We ran DFT-r2SCAN on interstitial C in zinc-blende BP [F-43m] (charge +1, 1 unpaired electron) and found that its distance from C to B (the nearest B) is 1.44 Å, its stretching force constant between C and B (the nearest B) is 31.6 eV/Å², its distance from C to P (the 2 nearest P) is 1.75 Å and its stretching force constant between C and P (the 2 nearest P) is 17.6 eV/Å².

We ran DFT-r2SCAN on surface V_Si on IrSi(010) (MnP prototype, Ir/Si termination) (surface reconstruction not considered) (remark: this method missed its lab check on pure metals' adatoms; the perfect crystal would probably distort at 0 K; a lower path may exist; this ideal face wouldn't be stable in equilibrium; the crystal distorts easily, so it may depend on the cell; may not be converged with the cell's size) and found that its activation energy of diffusion, formation plus migration (along [100], stoichiometric crystal at 300 °C) is 1.83 eV and its activation energy of diffusion, formation plus migration (across [100], stoichiometric crystal at 300 °C) is 1.96 eV.

When the reaction BH2* + H* → BH* + H2(g) (elimination from an adsorbed fragment; the group's H leaves with the other site's H) at two neighbouring rebonded atoms at a step's foot (Si-BH2 and Si-H) on otherwise H-covered Si(001)-2×1 with rebonded SB steps (4.73 nm² cell) is calculated with rev-vdW-DF2//r2SCAN+rVV10 (remark: not checked against measurements; a state with two lone dangling bonds may have a lower, spin-polarized form; other bonds change too; the initial surface has a lower form; the path's product lies well above the lowest; the surface rearranged as it relaxed), the reaction energy (to the separated products) is 1.56 eV.

When H interstitial in amorphous In-Ga-Zn-O (In:Ga:Zn = 1:1:2) (sample #8 (162 atoms), Fermi level at the CBM, relative to ½H₂) is calculated with DD-PBE0 (remark: a learned potential made the glass; the activation energy is too high, to judge by measurements), the lowest formation energy plus long-range migration barrier (charge +1) is 0.67 eV.

When the Al + Si system (two neutral atoms in free space) (lowest electronic state found, interaction energy divided by the bare nuclear Coulomb repulsion) is calculated with scalar-relativistic r2SCAN (remark: not checked against measurements), the screening function (1.5 Å apart) is 0.00412, the screening function (1.6 Å apart) is 0.00249, the screening function (1.8 Å apart) is 0.000230, the screening function (2 Å apart) is -0.00124 and the screening function (2.2 Å apart) is -0.00211.

When gaseous Ni(MeCp)F (name: fluoro(methylcyclopentadienyl)nickel) is calculated with ωB97M-V//ωB97X-D3(BJ) (remark: spin-contaminated), the change in the cation's energy on relaxing from the neutral's geometry is -0.25 eV.

We ran rev-vdW-DF2 on the decomposition of chemisorbed or physisorbed CH₂N to surface-bound CH₂ and N on Co/Si-terminated CoSi(100) (remark: this method missed its lab check) and found that its activation barrier from the adsorbed reactant is 1.42 eV.

When diffusion of the Al self-interstitial along the metastable form of the coincidence interface of IrAl(110) with O-terminated α-quartz SiO2(0001) (matched at 10:6 surface cells, rotated by 0°, SiO2 strained by 1.4% and -0.6%) is calculated with DFT-PBEsol (remark: the same calculation in r2SCAN missed its lab check; an idealized interface; the clean interface may be only metastable), the migration barrier (along [001]) is 1.85 eV, the migration barrier (along [1-10]) is 1.97 eV, the migration barrier in the easiest direction minus the bulk's is 1.34 eV and the migration barrier in the easiest direction minus the bulk's, plus the segregation energy is -9.16 eV.

We ran DD-r2SCAN on tin at the hafnium position (Sn_Hf) in monoclinic hafnium oxide (ground-state configuration in each charge state) (remark: not checked against measurements) and found that its lowest principal value of the elastic dipole (positive if it expands the crystal) (charge -2, Fermi level at the valence band top) is 17.0 eV, its middle principal value of the elastic dipole (positive if it expands the crystal) (charge -2, Fermi level at the valence band top) is 18.2 eV and its highest principal value of the elastic dipole (positive if it expands the crystal) (charge -2, Fermi level at the valence band top) is 27.6 eV.

We ran HSE06 on r2SCAN geometries on an O atom (bonded to 1 In, 1 Ga and 2 Zn; 3.93 Å from the defect) at an O vacancy holding one H (charge -1; as H on metal; the missing O was bonded to 3 In and 1 Ga; nearest metals Ga at 1.6 Å, In at 2.2 Å, In at 2.4 Å, In at 2.5 Å and Ga at 3.4 Å) in amorphous In-Ga-Zn oxide (In:Ga:Zn = 2:1:2) (remark: such values missed their lab check; a learned potential made the glass; it may ionize in a larger cell; metals trap two of the electrons, and in HSE06 such forms are almost never as stable as charge +1; includes a lasting rearrangement of the glass) and found that its quadrupole coupling C_Q of ¹⁷O is 2.48 MHz.

When the gas-phase reaction SiF3(OCH2CF3) → SiF3 + OCH2CF3 is calculated with a collision-limit estimate on PBE0-D3(BJ) (remark: not checked against measurements), the log10 of an upper bound on the high-pressure rate constant in s⁻¹ (200 °C) is -34.7, the log10 of an upper bound on the high-pressure rate constant in s⁻¹ (300 °C) is -25.1 and the log10 of an upper bound on the high-pressure rate constant in s⁻¹ (400 °C) is -18.4.

We ran r2SCAN+rVV10 on the clean rutile SnO₂(110) surface (surface area of 1.29 nm² per cell) (remark: sensitive to the slab's thickness) and found that its highest occupied level of the slab (relative to vacuum) is -7.84 eV and its lowest unoccupied level of the slab (relative to vacuum) is -6.40 eV.

We ran RPBE//rev-vdW-DF2 on the reaction Al(CH3CH(CH2)CH3)Cl2* → Al(CH3CH(CH2)CH3)Cl* + Cl* on Al/Ni-terminated NiAl(110) and found that its activation barrier from the adsorbed reactant is 0.40 eV and its energy of the transition state relative to the gas-phase reactant is -0.03 eV.

We ran harmonic transition-state theory on r2SCAN+rVV10//rev-vdW-DF2 on the loss of one O atom from adsorbed O₃ to the Ru(0001) surface, leaving O₂* and O*, at an oxygen precoverage of 5.9 atoms per nm² (in-plane cell area 1.02 nm²) (remark: the same calculation in rev-vdW-DF2 missed its lab check on clean surfaces' barriers; no saddle, as the path falls straight to the products; may be too fast, as any rise to the separated fragments isn't counted; a reactant or product has no intact minimum) and found that its log10 of the backward rate constant in s⁻¹ (300 °C, per site at unit coverages) is -9.7.

When the reaction Mo((CH3)3CN)2(NH2)* → Mo((CH3)3CNH)((CH3)3CN)(NH)* on Mo/N-terminated β-Mo2N(001) is calculated with harmonic transition-state theory on rev-vdW-DF2 (remark: this method missed its lab check on barriers; the program warned about an electronic state), the log10 of the forward rate constant in s⁻¹ (200 °C) is 0.6, the log10 of the forward rate constant in s⁻¹ (300 °C) is 2.9, the log10 of the forward rate constant in s⁻¹ (400 °C) is 4.6 and the log10 of the backward rate constant in s⁻¹ (300 °C) is 4.3.

When the reaction Si-C + HCl → Si-Cl + H-C of one molecule with one Si-C bond in amorphous SiCN:H with a hydrogen content of 39 at.% (simulation cell Si₃₆N₂₂C₂₈H₅₄) (attack at the Si of one SiN1C3 unit, 1.87 Å bond taken as typical, leaving C attached to 2 H and 2 Si at 105°, 113° and 117° to this bond) is calculated with rev-vdW-DF2 on r2SCAN+rVV10 geometries (remark: not checked against measurements; the glass is a bond-switching model), the energy of the molecule beside the bond before it reacts (relative to the free gas and the empty glass) is -0.35 eV.